Calculated properties

| compound | symmetry | system | method | remark | result |
|---|---|---|---|---|---|
| ZnCd4SeS4 | Cm | +2.4% uniaxial strain along [010], other dimensions held | SevenNet-l3i5 (machine-learned potential) | - | strain energy 3.520 meV per atom; uniaxial stress σ (positive in tension) 1.828 GPa |
| Cs2GeCl3I3 | R3m | +1.5% uniaxial strain along [0001] | PBEsol | - | strain energy 0.168 meV per atom; uniaxial stress σ (positive in tension) 0.231 GPa |
| ZnCdGe4O10 | Amm2 | -2.4% biaxial strain in the (001) plane, other dimensions held | PBEsol | - | strain energy 16.91 meV per atom; direction-averaged in-plane stress σ_ip (positive for tension) -10.27 GPa |
| SnBi | Fm-3m | -1% uniaxial strain along [110] | RPBE | - | strain energy 0.138 meV per atom; uniaxial stress σ (positive in tension) -0.172 GPa |
| Zn5CoO6 | P3m1 | -1% biaxial strain in the (0001) plane | SevenNet-l3i5 (machine-learned potential) | - | strain energy 1.468 meV per atom; direction-averaged in-plane stress σ_ip (positive for tension) -1.915 GPa |
| Al2GaInSe6 | R3 | +2.4% biaxial strain in the (0001) plane | LAK | doubtful: the cell isn't fully relaxed | strain energy 12.50 meV per atom; direction-averaged in-plane stress σ_ip (positive for tension) 3.556 GPa |
| Cd2MgSeTe2 | Cm | -1.5% uniaxial strain along [010] | PBE | doubtful: the cell isn't fully relaxed | strain energy 1.012 meV per atom; uniaxial stress σ (positive in tension) -0.624 GPa |
| cubic ReK2Br6 | - | +2% biaxial strain in the (111) plane | MACE-MPA-0 (machine-learned potential) | not the ground state | strain energy 1.502 meV per atom; direction-averaged in-plane stress σ_ip (positive for tension) 0.333 GPa |